Calculated properties

Formula; Symmetry; Theory; Result; measured
TlMn2Cr2O8; Cmcm; r2SCAN+rVV10; "modulus of rigidity (G) 34.2 GPa; Young modulus 87.2 GPa"; -
Ba5Gd2Te4Se4; Cmmm; r2SCAN+rVV10; average volume per atom 38 A^3/atom; -
CoFe2VO6; R3; DFT-r2SCAN; average volume per atom 10 A^3/atom; -
C4H8S2; P-1; r2SCAN+rVV10; theoretical smallest direct band-gap energy Eg,dir 4.39 eV; -
BaGa(BO3)F2; P6_3/m; DFT-HSE06; theoretical smallest direct band-gap energy Eg,dir 7.60 eV; -
Tm4Rh3IrH6; Im-3m; DFT-r2SCAN; ΔHf -0.7 eV atom⁻¹; -
silver indium telluride; Ima2; DFT-r2SCAN; magnetic moment per atom 0.0 μB/atom; -
Nb2V4O13; Cm; DFT-r2SCAN; "maximum local magnetic moment 1.00 Bohr magnetons; magnetisation μ0M 0.20 T; unsigned degree of spin polarisation at EF 100 %; FM stabilisation energy against the most favourable competing order 0.0 meV per magnetic atom"; -
SrClF; R-3m; HSE06+D3; magnetic moment per atom 0.0 μB/atom; -
NaV2F6; P312; r2SCAN+U; ΔHf -3.1 eV atom⁻¹; -
potassium hexafluoroaurate; R-3; DFT-HSE06; theoretical energy gap 4.4 eV; -
AuInPb; R-3m; DFT-r2SCAN; ΔHf -0.2 eV atom⁻¹; -
Y2HfO4Cl2; I4/mmm; DFT-HSE06; theoretical energy gap 5.6 eV; -
LuAgAu2O4; P-1; vdW-DF3-opt2; theoretical energy gap 0.8 eV; -
sodium oxide; I4/mmm; DFT-HSE06; theoretical energy gap 3.2 eV; -
Ca2ZnMn3N4; P3m1; r2SCAN+rVV10; average volume per atom 12 A^3/atom; -
TaOs3; Pm-3m; DFT-PBE; "mass density 20.57 g/cm3; atomisation energy per atom 8.47 eV atom⁻¹; density of states at the Fermi level 1.07 per eV per atom"; -
CuSbTeSe; P3m1; HSE06+D3; ΔHf -0.1 eV atom⁻¹; -
thorium nitride fluoride; Pnma; DFT-HSE06; ΔHf -2.9 eV atom⁻¹; -
barium amide; C2/m; G₀W₀@r2SCAN, before the exciton; theoretical G0W0 band gap without excitonic effects 4.67 eV; -
Rb2NaMoF6; Fm-3m; DFT-PBEsol; mass density 4.22 g/cm3; density 4.13 g/cm³ (elpasolite, powder)
Cu3PdO4; P42/m; DFT-r2SCAN; average volume per atom 10 A^3/atom; -
europium fluorochloride; P4/nmm; r2SCAN+rVV10; average volume per atom 19 A^3/atom; -
Lu2SbS3I3; P2_1/m; r2SCAN+D4; mass density 5.21 g/cm3; -